Within r²SCAN, the recoil ejection of N from the surface of clean AlN(101̄0) (N recoil perpendicular to and away from the surface, outermost site, 3 N–Al surface bonds, cell area 0.93 nm², 0 K) is found to have a mean length of its N-Al bonds to the surface (before the kick) of 1.80 Å, a pre-recoil Bader charge QB of the N that receives the kick of -2.31 e and a pre-recoil average Bader net charge of the aluminum atoms bonded to it of 2.37 e.